Calculations on transition state 2 in the aqueous-phase scission of the Sn-O bond of Sn(OH)$_{2}$F-OSn(OH)$_{3}$, a cluster model of SnO$_{2}$, by intact-O-O H$_{2}$O$_{2}$ (3 further explicit waters, etchant at 1 mol/L, a path on which the metal first binds the new group; at this point: H transfer) with B3LYP-D4/C-PCM yield a Sn-O distance (bond to the leaving group) of 2.111 Å and a magnitude of the imaginary frequency of 444 cm-1.

Calculations on the intermediate in the aqueous cleavage of the Sn-O bond of Sn(CH3)(OH)2-OSn(OH)2CH3 (a cluster model of a tin-oxo resist) by HO2⁻ (keeping its O-O bond) (3 further explicit waters, etchant at 1 mol/L, a path on which the metal first binds the new group; at this point: with the bond whole and a new group other than water on the metal) with B3LYP-D4/C-PCM yield a Sn-O distance (bond to the leaving group) of 2.090 Å.